DFT results

According to SevenNet-0 (machine-learned potential), NbTiZrN3 (space group Imm2) has a cell volume per atom of 11.0 Å³ per atom.